First-principles data

Crystal	Space group	Method	Result
ordered YSc₀.₅Al₁.₅N₃	Pmmm, no. 47	LDA	harmonic mean of the directional hole effective masses 0.273 m_e
Mg2In3GaO8	R-3m	PBE	harmonic mean of the directional hole effective masses 1.414 m_e; mixing energy relative to MgGa₂O₄ and MgIn₂O₄ in the Fd3̄m structure 22.56 meV atom⁻¹